Simulation summary

1. Hf2FeMg (P4/mmm): DFT (PBEsol) (remark: without LO-TO splitting) maximum zone-center phonon frequency (no LO-TO splitting) 216 cm⁻¹
2. beta-SrGeP$_{2}$O$_{8}$, (001) in-plane biaxial strain of +1.2%: r2SCAN meta-GGA longest P–X distance (X = first-shell neighbor) 1.562 Å, relative change in the (001) interplanar spacing -0.656 %
3. Ga3Al5PAs7 (Pm): MACE-MPA-0 (machine-learned potential) frequency of the lowest Γ-point optical mode (negative values denote imaginary frequencies) 56.10 cm⁻¹
4. Ca4ZnO5 (I4): HSE06 hybrid DFT heat of formation -2.68 eV per atom
5. VPt3 (Pm-3m), +3% biaxial strain in the (001) plane, other dimensions held: r²SCAN-L DOS within ~0.2 eV of E$_{F}$ 1.101 states/eV per atom, spin polarization ratio near the Fermi energy 61.20 %, maximum local spin moment 1.623 Bohr magnetons, ΔE vs. the undeformed cell 36.61 meV per atom, average in-plane stress (tensile positive) 12.62 GPa [experiment: unstrained VPt3 (phase not stated): ordered moment 1 μB (for V, 1.7 K, atomically ordered)]
6. In$_{6}$PAs$_{5}$ (C222, orthorhombic): r2SCAN meta-GGA longest In–X distance (X = first-shell neighbor) 2.646 Å
7. Ti$_{3}$NbAl$_{2}$N$_{2}$ (P3m1, trigonal): r2SCAN meta-GGA calculated bandgap energy 0.00 eV
8. VPtGa (P63/mmc): HSE06 hybrid DFT (remark: not the ground state; doubtful) bulk modulus K 198 GPa
9. Y2CoNi4Sn3 (P-4m2): PET-OMat-S (machine-learned potential) elastic modulus C$_{44}$ 12.54 GPa, ν$_{VRH}$ 0.435, polycrystalline P-wave velocity 3.958 km s⁻¹, transverse acoustic velocity v$_{T}$ in polycrystalline form 1.345 km s⁻¹, Θ$_{D}$ (elastic) 173.3 K
10. Mg$_{2}$Ge$_{2}$P$_{3}$As (Pm, monoclinic), -1% axial strain in the [001] direction: DFT (PBEsol) average volume per atom 22.7 Å³/atom
11. InGa3PSb3 (Amm2), -1.5% biaxial strain in the (100) plane: HSE06 hybrid DFT calculated bandgap energy 0.62 eV
12. Cu$_{2}$B$_{2}$SSe$_{3}$ (P1, triclinic): r2SCAN meta-GGA heat of formation -0.25 eV per atom
13. VMnFeMg (P4/nmm, tetragonal): DFT-LDA (remark: doubtful) DOS within ~0.4 eV of E$_{F}$ 1.166 states/eV per atom, spin polarization ratio near the Fermi energy -33.34 %, maximum local spin moment 2.444 Bohr magnetons
14. Li$_{2}$CaGeSe$_{4}$ (I$\bar{4}$2m, tetragonal): r2SCAN meta-GGA (remark: without LO-TO splitting) maximum zone-center phonon frequency (no LO-TO splitting) 363 cm⁻¹
15. Sr$_{2}$ZrTiO$_{6}$ (C2/m, monoclinic): DFT (PBEsol) heat of formation -3.31 eV per atom
16. La$_{2}$Si$_{2}$O$_{7}$ (C2/m, monoclinic): MS1 (remark: doubtful) m$_{h}$* (harmonic average over directions) 2.379 m_0
17. AgAuSiSSe$_{2}$ (P2$_{1}$, monoclinic): DFT (PBEsol) (remark: doubtful: it relaxed to a cell whose proportions differ from the given one's by over 8%) average electron effective mass 1.05 m_0
18. HgZn$_{3}$SSe$_{3}$ (Cm, monoclinic): r2SCAN meta-GGA lattice parameter a 13.43 Å, b 4.025 Å, unit-cell edge length c 7.040 Å, crystal density 5.901 g cm⁻³, nearest-neighbor distance averaged over all atoms 2.425 Å, angle β between the conventional lattice vectors a and c 99.96 °
19. V2Cr3 (I4/mmm): r²SCAN-L DOS within ~0.2 eV of E$_{F}$ 0.681 states/eV per atom
20. Sn$_{2}$PtS$_{3}$Se$_{3}$ (P3m1, trigonal), (0001) in-plane biaxial strain of +0.8%: HSE06+D3 average volume per atom 23.4 Å³/atom
21. Ag$_{4}$Cd$_{2}$SnGeS$_{8}$ (Pm, monoclinic), at p = 1.5 GPa: DFT (PBEsol) m$_{h}$* (harmonic average over directions) 0.245 m_0
22. Mg$_{4}$La$_{2}$AuAg (Amm2, orthorhombic): DFT (PBEsol) average volume per atom 24.2 Å³/atom
23. CdHgSi$_{2}$P$_{4}$ (I$\bar{4}$, tetragonal): r2SCAN meta-GGA average electron effective mass 0.32 m_0
24. Cs$_{2}$CrClBr$_{5}$ (I4mm, tetragonal), alternating spin-up and spin-down (001) planes: MGGAC net magnetic moment μ 0.00 μ_B/atom